ZrFeSi (Pnma, orthorhombic), transition: Curie by PBE force theorem, Monte Carlo → Curie temperature from the magnetic force theorem 534 K
low-temperature phase manganese bismuth, transition: Curie by PBE force theorem, Monte Carlo → Curie temperature from the magnetic force theorem 619 K; vs experiment: Curie temperature 630 K (hexagonal)
La2CoMnO6 (R-3), transition: Curie by PBE force theorem, Monte Carlo → Curie temperature from the magnetic force theorem 247 K; vs experiment: La2CoMnO6 (double perovskite, P21/c): Curie temperature 230 K
NaCr5Se8 (C2/m, monoclinic), transition: Curie by PBE force theorem, Monte Carlo → Curie temperature from the magnetic force theorem 237 K
Li4Mn2AgAs3 (Imm2, orthorhombic), transition: Curie by PBE force theorem, Monte Carlo → Curie temperature from the magnetic force theorem 220 K
Mn4Ni3CuAs4 (P-43m, cubic), transition: Curie by PBE force theorem, Monte Carlo → Curie temperature from the magnetic force theorem 647 K
MnCoIrGe (F-43m), transition: Curie by PBE force theorem, Monte Carlo → Curie temperature from the magnetic force theorem 951 K
YNi12 (I4/mmm, tetragonal), transition: Curie by PBE force theorem, Monte Carlo → Curie temperature from the magnetic force theorem 213 K
Fe7Sn (Im-3m), transition: Curie by LDA force theorem, Monte Carlo → Curie temperature from the magnetic force theorem 1171 K
YCo5 (P6/mmm), transition: Curie by PBE force theorem, Monte Carlo → Curie temperature from the magnetic force theorem 1031 K; vs experiment: Curie temperature 977 K
orthorhombic MnCoSi (Pnma), transition: Curie by PBE force theorem, Monte Carlo → Curie temperature from the magnetic force theorem 575 K
L21 TiMnCo2, transition: Curie by PBE force theorem, Monte Carlo → Curie temperature from the magnetic force theorem 966 K